Calculated properties

[DFT (r2SCAN)] nowackiite (Cu6Zn3As4S12), (10-11)-oriented surface, top layer Zn (out of ZnS), then S (out of AsS) and Cu, from the bulk band edges: ionization potential = 5.0 eV
[r2SCAN+rVV10] Fr4ReN3 (C2/c): theoretical least direct gap = 1.91 eV, theoretical band gap with spin-orbit coupling = 1.79 eV, theoretical least direct gap with spin-orbit coupling = 1.91 eV
[r2SCAN+rVV10 with HSE06 band edges] Mg2Cd3TeS4 (I-4m2), N on Te's site (remark: further charges may be stable): transition level above valence band (0/-1) = 0.30 eV, transition level below conduction band (0/-1) = 1.47 eV
[DFT (r2SCAN)] corundum Al2O3, Sc–vacancy pair moving on the Al sublattice, triply negative (remark: this method missed its lab check): migration barrier (in all three dimensions) = 2.52 eV